Computed values

| compound | symmetry | case | functional | E_strain [meV/atom] | mean biaxial stress (tension positive) [GPa] |
|---|---|---|---|---|---|
| PdPtSe₄ | No. 14 | -3% biaxial (010) strain at constant perpendicular cell length | PBEsol | 15.46 | -3.979 |